compound & space group & system & theory & result \\
\hline
Pr$_2$Zn$_2$I & P$\bar{6}$m2 & - & r²SCAN & mean surface energy of the equilibrium shape 0.64 J/m²; share of the equilibrium shape on its main form of face 41 %; flatness of the equilibrium shape 2.17; elongation of the equilibrium shape 1; sphericity of the equilibrium shape 0.86; formation energy of a 5 nm particle -0.607 eV per atom \\
CaPdHg$_5$ & P4/mmm & - & r²SCAN & density 11.43 g/cm³; energy above competing phases 6 meV/atom; cohesive energy 1.54 eV/atom; states at Fermi level 0.37 per eV per atom \\
Mg$_3$NiO$_4$ & R$\bar{3}$m & V$_{\mathrm{Ni}}^{0}$, Ni-rich & r2SCAN+U & formation energy 4.5 eV \\
LaNi$_3$B & Imma & - & r2SCAN+rVV10 & net magnetic moment 0.0 μB per atom \\
Cs$_2$PtC$_2$ & P$\bar{3}$m1 & - & HISS & calculated band gap by HISS 2.14 eV; calculated excess of the least direct gap over the band gap by HISS 0.07 eV \\
SrGaGe$_2$ & P$\bar{3}$m1 & - & r²SCAN & calculated band gap 0.0 eV \\
In$_3$AsTe$_3$ & Cm & - & r2SCAN+rVV10 & density 5.66 g/cm³; energy above competing phases 8 meV/atom; cohesive energy 3.02 eV/atom \\
Bi$_2$SiSe$_4$ & R$\bar{3}$m & - & rev-vdW-DF2 & density 6.81 g/cm³; energy above competing phases 129 meV/atom \\
CdC2N4H8S2Br2 & Pnma & - & r2SCAN+rVV10 & volume 13 Å³ per atom \\
AgZn$_2$BO$_4$ & I$\bar{4}$2m & - & r2SCANh & net magnetic moment 0.0 μB per atom \\
GaAl7Te16O44 & P1 & - & r2SCANh & calculated band gap with spin-orbit coupling 3.97 eV; density 5.11 g/cm³; energy above competing phases 1 meV/atom \\
Y$_2$FeCrO$_6$ (211) surface & P2$_1$/c & - & r2SCAN+U & surface energy 1.5 J/m² \\